Compound  Case  Functional  Remark  Bader charge of Ni (ground state) [e]  Bader charge of Ni (with the core hole, counting its charge) [e]
bare, unpassivated NiSi(010) (space group No. 62, Pnma setting, b shortest)  surface Ni atom (bonded to H and 5 Si, and to Si of the adsorbate; 0.2 Å above the adsorbate-free surface's top heavy atom) beside intact adsorbed SiH3(NEt2), at a coverage of 0.89/nm²  r2SCAN on r2SCAN+rVV10 geometries  the thin slab distorts; the surface is metastable, as it has a lower form  -0.18  0.14